Computed values

HfIn2Se3 (space group P21/m), two-dimensional crystal, 1 layer / DFT (LDA) (remark: doubtful: it includes the strain energy of another functional's geometry) / formation energy -0.7 eV/atom
RhMgSi2(010) (space group Cmcm), 13.4 Å film / DFT-PBEsol / work function 3.8 eV